DFT results

formula, symmetry, case, functional, result
AgGaP2SeS5, P1, -, rev-vdW-DF2, formation energy -0.36 eV per atom
CoFe7B4, Amm2, -, SevenNet-0 (machine-learned potential), volume 9.0 Å³ per atom
Sc2Si3, Immm, on the lattice of Sc2Ge3, r2SCAN, density of states within about 0.2 eV of the Fermi level 0.403 states/eV per atom
C6H12O6Re2S2, P-1, 4 GPa, LDA, hole mass (harmonic mean over directions) 3.346 m_e